hydroxylated monoclinic ZrO2(-111), with 4.5 bridging OH per nm², reaction O-Zr(NMe2)3* + H2O → O-Zr(NMe2)2(OH)* + HNMe2 (co-reactant's ligand exchange; following O-H* + Zr(NMe2)4 → O-Zr(NMe2)3* + HNMe2; the grafted Zr is bonded to two O of the surface), 1.33 nm² cell | RPBE//r2SCAN+rVV10 (remark: r2SCAN+rVV10 missed its lab check on barriers; a higher saddle may lie on the way; the barrier may be largely the molecule's release from another site) | activation barrier (from the adsorbed state) 1.07 eV | transition-state energy (relative to the separated reactants) 0.53 eV | reverse barrier (from the adsorbed products) 0.80 eV
the gas-phase dissociative ionization e⁻ + SiPhF2 → SiF2 + Ph⁺ + 2 e⁻ | r2SCAN-D4//ωB97X-D3(BJ) (remark: not checked against measurements) | thermochemical threshold energy at 0 K 10.56 eV
O-doped wurtzite Ga<sub>0.75</sub>Sc<sub>0.25</sub>N with O on 12.5% of anion sites and charge-compensating vacancies on 4.17% of cation sites, zero stress, one Ga<sub>34</sub>Sc<sub>12</sub>N<sub>42</sub>O<sub>6</sub> special quasirandom structure (SQS) | HSE06 on r2SCAN+rVV10 geometries (remark: this method missed its lab check) | calculated band gap (counting any defect levels) 3.32 eV
bond-cleaving attack of water, assisted by H<sub>3</sub>PO<sub>4</sub>, on the Si–N bond of the SiON cluster model Si(OSiH<sub>3</sub>)<sub>3</sub>-NHSiH<sub>3</sub> in the aqueous phase, 3 additional explicit H₂O, etchant at 1 mol L⁻¹, associative reaction path | r2SCAN-D4/SMD//B3LYP-D4 (remark: this method missed its lab check; the change with temperature is unreliable; ωB97M-V's Si-N barriers are far below those from measured etch rates) | log10 of the Eyring rate per bond in s⁻¹ (80 °C, 1 mol/L of etchant) 1.6 | log10 of the Eyring rate per bond in s⁻¹ (160 °C, 1 mol/L of etchant) 1.7
trigonal Te (space group P3121), interstitial Zn | r2SCAN+rVV10 with HSE06 band edges (remark: an unsure finite-size correction; a lower state may be missing; spin-orbit coupling matters here, and is left out; this method missed its lab check) | transition level above valence band (+2/0) 0.41 eV | transition level below conduction band (+2/0) 0.20 eV
a stack of α-In2Se3 (fourfold side down), α-In2Se3 (fourfold side down) and α-In2Se3 (fourfold side up) (bottom to top) in AbBcA CaAbC BaCcB stacking, sites lettered from the bottom, anions in capitals | rev-vdW-DF2 with spin-orbit coupling (remark: not checked against measurements; rough, as the gap is nearly or fully closed) | valence band maximum relative to the vacuum above (at 0.38 of the way from Γ to K) -5.205 eV | share of the valence band maximum on layer 1 from the bottom 0.00 % | share of the valence band maximum on layer 2 from the bottom 52 % | share of the valence band maximum on layer 3 from the bottom 47 % | conduction band minimum relative to the vacuum above (at 0.04 of the way from Γ to K) -5.218 eV | share of the conduction band minimum on layer 1 from the bottom 6 %
the gas-phase reaction Ti(OMe)3(OiPr) → TiH(OMe)3 + Me2CO | transition-state theory on r2SCAN-D4//PBE0-D3(BJ) (remark: not checked against measurements; the saddle lies below the separated products) | log10 of the high-pressure rate constant in s⁻¹ (200 °C) -8.1 | log10 of the high-pressure rate constant in s⁻¹ (300 °C) -4.3 | log10 of the high-pressure rate constant in s⁻¹ (400 °C) -1.7
H<sub>2</sub> adsorbed on Mo(321) with an O precoverage of 10.8 nm⁻², periodic surface cell of 1.11 square nanometres | rev-vdW-DF2 | H-H bond length within the adsorbate 0.76 Å
amorphous InGaZnO<sub>4</sub> quenched at 3 K/ps, Zn atom (bonded to 5 O; 2.36 Å from the defect) at an O vacancy holding one H (charge +1; as H on metal; the missing O was bonded to 1 In, 1 Ga and 1 Zn; nearest metals In at 1.7 Å, Ga at 2.1 Å, Zn at 2.2 Å, Zn at 2.8 Å and Ga at 3.0 Å) | HSE06 on r2SCAN geometries (remark: such values missed their lab check; a learned potential made the glass) | quadrupole coupling C_Q of ⁶⁷Zn -15.7 MHz
reaction Ru(EtCp)2(g) + 4 chd(g) → Ru(s) + 19/3 C6H6(g) + 6 H2(g), chd: 1,3-cyclohexadiene | RPBE//rev-vdW-DF2 (remark: this method missed its lab check, putting depositions too far uphill) | electronic reaction energy -0.71 eV | reaction free energy with each gas at 1 bar (200 °C) -6.19 eV | reaction free energy with each gas at 1 bar (300 °C) -7.07 eV | reaction free energy with each gas at 1 bar (400 °C) -7.97 eV
amorphous 2:1:1 indium-gallium-zinc oxide, Zn atom (bonded to 5 O at 2.01 to 2.34 Å), undefected host, quenched structure no. 4 | HSE06 on r2SCAN geometries (remark: such values missed their lab check; a learned potential made the glass) | quadrupole coupling C_Q of ⁶⁷Zn 5.1 MHz
Cu vacancy on Al-terminated C2/m CuAl(110), ideal truncation of the bulk, most favorable termination, lattice angle β = 125° | RPBE (remark: the same calculation in r2SCAN missed its lab check on pure metals' adatoms; its lowest form is Al vacancy plus Al on Cu's site; a lower path may exist; a lower form of the defect may exist; may depend on the cell's size; this ideal face wouldn't be stable in equilibrium; the path runs obliquely to this direction) | migration barrier (along [1-10]) 1.19 eV | saddle-point energy relative to the unreconstructed defect (along [1-10]) 0.56 eV | migration barrier (across [1-10]) 1.19 eV | saddle-point energy relative to the unreconstructed defect (across [1-10]) 0.56 eV
Mo substituting for Al at the Σ3 (112)[1-10] symmetric tilt grain boundary in CsCl-type RuAl, substituting on the most open Al site, one solute atom per 0.87 nm² | r²SCAN (remark: not checked against measurements; the host has moments that may be an artifact) | segregation energy from a substitutional site in bulk RuAl (negative if bound) -0.44 eV
isolated system of one neutral lithium atom and one neutral tungsten atom, zero of energy at infinitely separated atoms, lowest electronic state obtained | scalar-relativistic PBE0 (remark: not checked against measurements; lacks spin-orbit coupling, which matters here) | interaction energy (1.3 Å apart) 8.645 eV | interaction energy (1.4 Å apart) 6.257 eV | interaction energy (1.5 Å apart) 4.770 eV | interaction energy (1.6 Å apart) 3.199 eV | interaction energy (1.8 Å apart) 1.063 eV | interaction energy (2 Å apart) -0.161 eV
CoB (space group Pnma), r2SCAN structure, axes b < c < a | PBEsol + Boltzmann transport with a constant mean free path (remark: not checked against measurements; it has a gap, or nearly one, in some functional, so may be no metal) | transverse orbital magnetoresistance Δρ/ρ (averaged over three axes, with field times mean free path at 100 T nm) 1.9 % | transverse orbital magnetoresistance Δρ/ρ (averaged over three axes, with field times mean free path at 1000 T nm) 100 % | longitudinal orbital magnetoresistance Δρ/ρ (averaged over three axes, with field times mean free path at 100 T nm) 0.50 % | longitudinal orbital magnetoresistance Δρ/ρ (averaged over three axes, with field times mean free path at 1000 T nm) 13 %
N at the coincidence interface of Ir(111) with TiN(001), one solute atom per 1.02 nm², matched at 16:11 surface cells, rotated by 4.3°, TiN strained by 3.6% and 0.3% | PBEsol (remark: the same calculation in r2SCAN missed its lab check; an idealized interface, with no sites tried inside the TiN) | Rice-Wang change in the work of separation per solute atom (negative if embrittling) (solute on the Ir fracture surface) -1.04 eV
amorphous Al2O3 with 7.2 F per nm², C atom (in C2H6Al; bonded to 3 H and Al; one of 2 alike) of reacted AlMe3 (split into C2H6Al (on F) and CH3 (on Al)), coverage 0.90 per nm² | HSE06 ΔSCF on r2SCAN+rVV10 geometries (remark: not checked against measurements; one small patch, and a learned potential made the glass; the surface is metastable, as it has a lower form; other products may be lower) | core-level C 1s binding-energy shift (relative to C bonded to 3 H and Al in gaseous AlMe3) 0.35 eV
C on O's site in free-standing monolayer SnO | rev-vdW-DF2 (remark: such values missed their lab check) | transition level above valence band (+2/+1) 0.29 eV | transition level below conduction band (+2/+1) 2.76 eV | transition level relative to the vacuum level (+2/+1) -5.30 eV | transition level above valence band (+1/0) 0.92 eV | transition level below conduction band (+1/0) 2.13 eV | transition level relative to the vacuum level (+1/0) -4.66 eV
isolated system of one neutral krypton atom and one neutral ruthenium atom, lowest-energy state found, μ > 0 for Ru(δ+) polarity | scalar-relativistic r2SCAN | dipole moment (0.8 Å apart) -1.05 D | dipole moment (0.9 Å apart) 0.31 D | dipole moment (1 Å apart) 0.64 D | dipole moment (1.1 Å apart) -0.49 D | dipole moment (1.2 Å apart) 0.12 D | dipole moment (1.3 Å apart) 0.37 D
gaseous CH3 | PBE0-D3(BJ) | dipole moment 0.00 D | HOMO energy -6.82 eV | calculated HOMO-LUMO gap 5.20 eV | zero-point energy 78.2 kJ/mol | standard entropy at 298 K 195 J/(mol K) | harmonic wavenumber of the strongest infrared band 525 cm-1
gaseous SiEt(OMe)2, name: ethyldimethoxosilicon | binary-encounter-Bethe (BEB) theory on Hartree-Fock orbitals with an ωB97M-V threshold (remark: not checked against measurements) | total electron-impact ionization cross section at 8 eV 0.154 Å² | total electron-impact ionization cross section at 10 eV 0.482 Å² | total electron-impact ionization cross section at 12 eV 0.777 Å² | total electron-impact ionization cross section at 15 eV 2.00 Å² | total electron-impact ionization cross section at 20 eV 5.29 Å² | total electron-impact ionization cross section at 30 eV 10.7 Å²
amorphous WO<sub>3</sub> surface bearing 4.1 OH groups per square nanometer, a model of the native oxide on W metal, MoCl5 adsorbed on a full inhibitor layer of butylphosphonic acid (bound by BuPO3H2 + OH* → PC4H10O3* + H2O; 1.4 per nm²), less one molecule per cell,, 1.46 nm² periodic slab model | optB88-vdW//r2SCAN+rVV10 (remark: not checked against measurements; one patch of a glass that a learned potential made) | molecular adsorption energy (negative if bound) -1.02 eV
Ge(100)-(2×1)-H phase with all dimers doubly occupied as H–Ge–Ge–H, band of the umbrella of CH3 bonded to C (mixed with the wag of CH2 bonded to C and N; 3 modes per cell) at the reacting site after the step Ge-H* + Hf(NEtMe)4 → Ge-Hf(NEtMe)3* + HNEtMe, slab model with a cell area of 1.3 nm² | r2SCAN+rVV10 (remark: the product may have lower forms) | harmonic wavenumber of the band's lowest mode 1383 cm-1 | harmonic wavenumber of the band's highest mode 1399 cm-1 | harmonic wavenumber (as seen by a field normal to the surface) 1390 cm-1 | harmonic wavenumber (as seen by a field parallel to the surface) 1398 cm-1
amorphous 5:1:3 indium-gallium-zinc oxide, Zn atom (bonded to 4 O; 3.99 Å from the defect) at an O vacancy holding one H (charge +1; as H on metal; the missing O was bonded to 3 In and 1 Zn; nearest metals In at 2.0 Å, In at 2.4 Å, In at 2.5 Å, Zn at 2.9 Å and In at 3.4 Å) | LAK on r2SCAN geometries (remark: such values missed their lab check; a learned potential made the glass; the structure isn't a minimum in HSE06; the sign means little, as η is near 1) | quadrupole coupling C_Q of ⁶⁷Zn 21.6 MHz
monoclinic HfO<sub>2</sub>, Ag<sub>Hf</sub>, overall spin moment 1 μB when the defect charge is 0, 0 μB when it is -1 | r²SCAN (remark: one charge is never the lowest (negative U); such energies were too low in their lab check) | vertical emission energy if radiative (electron capture at charge 0) 2.93 eV
H<sub>2</sub>Se adsorbate on a clean TiN(100) substrate, adsorbed without dissociation, 0.86/nm² | r2SCAN+rVV10 (remark: this method missed its lab check; the program warned about an electronic state) | adsorption energy (negative if bound) -0.57 eV
CoSi2 (space group Fm-3m), free-standing 0.6 nm diameter [100] nanowire, 12 atoms per repeat, as Co4Si8 | PBEsol on rescaled r2SCAN geometries (remark: partly reconstructed from the ideal cut) | largest atomic magnetic moment 0.67 μB | lowest atomic magnetic moment (negative if opposed to the largest) -0.01 μB | net sum of the atomic magnetic moments (per 12-atom cell) 1.03 μB
chromium-doped Hf<sub>0.5</sub>Zr<sub>0.5</sub>O<sub>2</sub> in the polar Pca2_1 phase, Cr on 6.25% of cation sites with compensating V_O on 1.56% of O sites, stress-free, single Hf<sub>15</sub>Zr<sub>15</sub>Cr<sub>2</sub>O<sub>63</sub> special quasirandom structure, collective polarization reversal through the Pbcm intermediate with oxygen crossing the cation planes | HSE06 on r2SCAN+rVV10 geometries (remark: not checked against measurements) | switching barrier 221.9 meV per formula unit
clean tungsten (110) surface, MoOCl4 adsorbed on a full inhibitor layer of trimethoxy(propyl)silane (bound by Si(nPr)(OMe)3 → SiC5H13O2* + CH2O* + ½ H2; 2.0 per nm²), less one molecule per cell,, 1.48 nm² periodic slab model | r2SCAN+rVV10 (remark: not checked against measurements; the reference layer relaxed to a lower form) | molecular adsorption energy (negative if bound) -6.55 eV
Ga-site Al with added H close to the a-HfO<sub>2</sub>/a-InGaZnO<sub>4</sub> interface, z = 6.4 Å into amorphous InGaZnO<sub>4</sub>, with z = 0 at interface 1 | HISS (remark: one site in one model; not checked against measurements) | binding energy (positive if bound) relative to a free H atom (Fermi level at the VBM of amorphous InGaZnO4) 6.06 eV | binding energy (positive if bound) relative to a free H atom (Fermi level at mid-gap of amorphous InGaZnO4) 4.28 eV | binding energy (positive if bound) relative to a free H atom (Fermi level at the CBM of amorphous InGaZnO4) 2.51 eV
α-Ga<sub>2</sub>O<sub>3</sub>, Sb<sub>Ga</sub>, defect charge +2, concentration 1e20 cm⁻³, carrier-phonon scattering not included | PBEsol (partly with r2SCAN force constants) + T-matrix and Boltzmann transport (remark: the same calculation in r2SCAN missed its lab check on dopants that give free carriers; the defect's scattering is probably a little low) | lattice thermal conductivity at 300 K (perpendicular to c) 14.1 W/(m K) | lattice thermal conductivity at 300 K (along c) 14.6 W/(m K)
gas-phase abstraction Ru(EtCp)2 + CH3 → Ru(cyclo[C(CH2CH2)CHCHCHCH])(EtCp) + CH4 | r2SCAN-D4//ωB97X-D3(BJ) (remark: the same calculation in ωB97M-V missed its lab check on activation energies) | activation enthalpy at 298 K (from separated reactants, doublet path) 40.4 kJ/mol